At the r²SCAN level, DyPtGa (space group Pnma, orthorhombic) shows a formation energy per atom of -1.2 eV atom⁻¹.

According to r²SCAN+U+rVV10, Cs2AgCrCl6 (space group P-3m1) has a dNN(Cr–Cl) of 2.38 Å, a dNN(Ag–Cl) of 2.69 Å and a dNN(Cs–Cl) of 3.56 Å.

At the r²SCAN level, Pd4BiAs3 (space group Imm2, orthorhombic) shows a density of states at the Fermi level with spin-orbit coupling of 0.43 per eV per atom.

According to r²SCAN+U, PaTaVO6 (space group P-31c, trigonal) has a computed energy band gap of 1.4 eV.

At the r²SCAN level, Sc2MoFe3 (space group P63/mmc, hexagonal) shows a net spin moment of 0.0 μB/atom.

According to r²SCAN+rVV10, CsLi2Br3 (space group Pbcn) has a formation energy per atom of -1.8 eV atom⁻¹.

According to r²SCAN+rVV10, RbYHgI6 (space group P312, trigonal) has a computed energy band gap of 1.8 eV.

According to HSE, C14H4O6 (space group P21/c) has a computed energy band gap of 2.5 eV.

At the r²SCAN level, Zr2Pt9Bi (space group P4/mmm) shows an ωp of 2.25 eV, a r.m.s. Fermi speed of 3.26 ×10⁵ m/s, a ρ0 × λ of 34.2 ×10⁻¹⁶ Ω m², a plasma frequency along the direction where it is lowest of 1.57 eV, a maximum Drude plasma frequency of 2.52 eV and a resistivity × MFP along the best axis of 27.0 ×10⁻¹⁶ Ω m².

According to r²SCAN, V6MoGe (space group Cmmm, orthorhombic) has an interband ε2 averaged over 800–2500 nm of 55.

According to r²SCAN, YCu3Pt4O12 (space group Im-3) has a dNN(Cu–O) of 1.96 Å, a dNN(Pt–O) of 2.03 Å and a dNN(Y–O) of 2.58 Å.

According to r²SCAN+rVV10, CeAgCl6 (space group C2/m) has an avg. Bader charge (Ag) of 0.83 e, an avg. Bader charge (Ce) of 2.19 e and an avg. Bader charge (Cl) of -0.50 e.

According to r²SCAN shifted to the HSE06 gap, LaNpN2Te (space group Cmcm, orthorhombic) has a long-wavelength refractive index of 3.34, a clamped-ion dielectric permittivity ε(∞) of 11.1, a refractive index at 589 nm of 3.35, a long-wavelength birefringence of 0.480, a Δn(589 nm) of 0.379 and a direct absorption edge (α = 1 μm⁻¹) of 1.20 eV.

According to r²SCAN, Sc2RhZn3 (space group R-3m, rhombohedral) has a reflectance (λ = 450 nm) of 45 %, a reflectance (λ = 550 nm) of 54 %, a reflectance (λ = 633 nm) of 57 % and a reflectance (λ = 650 nm) of 56 %.

At the r²SCAN+rVV10 level, K2HgPt(CN)6·2H2O (space group P21/c) shows a computed lowest direct bandgap of 2.94 eV and a computed band gap with SOC of 2.67 eV.

According to r²SCAN+rVV10, BaSr2GeI8 (space group P2/m, monoclinic) has a VBM-referenced center of mass of the occupied I 5p partial DOS of -1.43 eV.